First-principles data

GaN, Fe_Ga–S_N center, charge +1, spin 5/2, about C3v symmetry, nucleus: Ga with 4 N at 1.93 to 1.96 Å, 2.92 Å from the atom with the most spin, mean of 3 alike by DD-PBE0 on HSE06 geometries (remark: the sign means little, as η is near 1) → ⁶⁹Ga quadrupolar coupling constant CQ -10.1 MHz